First-principles data

## Au2Ho5Sb (I4/mcm)
DFT (r2SCAN) results
permittivity at 633 nm (ε1): -3.5
permittivity at 633 nm (ε2): 14

## HoNiSi2 (Cmcm)
DFT (r2SCAN) results
permittivity at 633 nm (ε1): 5.2
permittivity at 633 nm (ε2): 17

## ScMgSn2 (P4/mmm)
DFT (r2SCAN) results
permittivity at 633 nm (ε1): -10
permittivity at 633 nm (ε2): 18

## SnInMg6 (P4/mmm)
DFT (r2SCAN) results
permittivity at 633 nm (ε1): -26
permittivity at 633 nm (ε2): 32

## ScZr3N (Pm-3m)
DFT (r2SCAN) results
permittivity at 633 nm (ε1): 3.5
permittivity at 633 nm (ε2): 15

## AuIrTa2 (P4/mmm)
DFT (r2SCAN) results
permittivity at 633 nm (ε1): -1.4
permittivity at 633 nm (ε2): 20

## Co4Mn3Sb (I4/mmm)
DFT (r2SCAN) results
permittivity at 633 nm (ε1): 16
permittivity at 633 nm (ε2): 10

## Ga4NiCa (Cmcm)
DFT (r2SCAN) results
permittivity at 633 nm (ε1): -13
permittivity at 633 nm (ε2): 27

## Cu2RhMg (I-4m2)
DFT (r2SCAN) results
permittivity at 633 nm (ε1): -4.1
permittivity at 633 nm (ε2): 19

## Ca4C3S (P1)
DFT (r2SCAN) results
permittivity at 633 nm (ε1): 5.8
permittivity at 633 nm (ε2): 3.8

## Au2RuLa3 (Cmmm)
DFT (r2SCAN) results
permittivity at 633 nm (ε1): -2.3
permittivity at 633 nm (ε2): 22

## Au4InAl (C2/m)
DFT (r2SCAN) results
permittivity at 633 nm (ε1): -15
permittivity at 633 nm (ε2): 13

## Mn2CoPd (P4/mmm)
DFT (r2SCAN) results
permittivity at 633 nm (ε1): -0.18
permittivity at 633 nm (ε2): 14

## Zn3Cu3Mg (P63/m)
DFT (r2SCAN) results
permittivity at 633 nm (ε1): -14
permittivity at 633 nm (ε2): 7.0

## GaRh5Hf2B2 (P4/mbm)
DFT (r2SCAN) results
permittivity at 633 nm (ε1): 5.8
permittivity at 633 nm (ε2): 20

## ordered Zr0.25Ti0.75Sb (R3)
DFT (r2SCAN) results
permittivity at 633 nm (ε1): 5.6
permittivity at 633 nm (ε2): 19